According to r2SCAN, Fe₂CoSe₄ (C2/m) has an elastic constant (C11) of 27.2 GPa, an elastic constant (C12) of 20.5 GPa, an elastic constant (C13) of 22.7 GPa, an elastic constant (C22) of 107 GPa, an elastic constant (C23) of 38.2 GPa and an elastic constant (C33) of 62.6 GPa.

According to r2SCAN, Cu2Al2Se3S (C2) has an elastic constant (C46) of 0.1 GPa.

At the r2SCAN level, BaP₂TeO₈ (C2/m) shows an elastic constant (C11) of 65.9 GPa, an elastic constant (C12) of 31.8 GPa, an elastic constant (C13) of 21.7 GPa, an elastic constant (C22) of 156 GPa, an elastic constant (C23) of 66.9 GPa and an elastic constant (C33) of 119 GPa.

According to r2SCAN, Zr₄Y₃ (P6₃/m) has an elastic constant (C11) of 97.3 GPa, an elastic constant (C12) of 49.4 GPa, an elastic constant (C13) of 43.7 GPa, an elastic constant (C33) of 112 GPa and an elastic constant (C44) of 29.7 GPa.

According to r2SCAN, Sc₄CON₂ (I4/mmm) has an elastic constant (C11) of 397 GPa, an elastic constant (C12) of 97.9 GPa, an elastic constant (C13) of 98.8 GPa, an elastic constant (C33) of 370 GPa, an elastic constant (C44) of 162 GPa and an elastic constant (C66) of 168 GPa.

At the r2SCAN level, Sn₂ZrSc₃C₂ (P3m1) shows an elastic constant (C11) of 218 GPa, an elastic constant (C12) of 60.9 GPa, an elastic constant (C13) of 53.1 GPa, an elastic constant (C33) of 211 GPa, an elastic constant (C44) of 67.8 GPa and an elastic constant (C14) of -4.2 GPa.

According to r2SCAN, Al₂ZnAg₃ (Pmmn) has an elastic constant (C11) of 136 GPa, an elastic constant (C12) of 87.6 GPa, an elastic constant (C13) of 79.4 GPa, an elastic constant (C22) of 152 GPa, an elastic constant (C23) of 70.3 GPa and an elastic constant (C33) of 173 GPa.

According to r²SCAN+U, LiMn(SO₄)(OH) (lithium manganese hydroxysulfate) (P2₁/c) has an elastic constant (C11) of 66.9 GPa, an elastic constant (C12) of 32.2 GPa, an elastic constant (C13) of 35.4 GPa, an elastic constant (C22) of 108 GPa, an elastic constant (C23) of 48.6 GPa and an elastic constant (C33) of 97.3 GPa.

According to r²SCAN+U, MgNi4CoO8 (P-1) has an elastic constant (C24) of -10.5 GPa, an elastic constant (C25) of 0.7 GPa, an elastic constant (C26) of -0.9 GPa, an elastic constant (C34) of -17.4 GPa, an elastic constant (C35) of -2.0 GPa and an elastic constant (C36) of 0.6 GPa.

According to r2SCAN, Hf3Pd4Si4 (Immm) has an elastic constant (C11) of 283 GPa, an elastic constant (C12) of 134 GPa, an elastic constant (C13) of 120 GPa, an elastic constant (C22) of 289 GPa, an elastic constant (C23) of 111 GPa and an elastic constant (C33) of 332 GPa.

At the r²SCAN+U level, Ni₂Sr₃O₅ (Immm) shows an elastic constant (C11) of 185 GPa, an elastic constant (C12) of 61.2 GPa, an elastic constant (C13) of 61.4 GPa, an elastic constant (C22) of 296 GPa, an elastic constant (C23) of 65.2 GPa and an elastic constant (C33) of 267 GPa.

According to r2SCAN, Zn₃AuRh₂Zr₃ (P6̄2m) has an elastic constant (C11) of 219 GPa, an elastic constant (C12) of 113 GPa, an elastic constant (C13) of 127 GPa, an elastic constant (C33) of 161 GPa and an elastic constant (C44) of 64.3 GPa.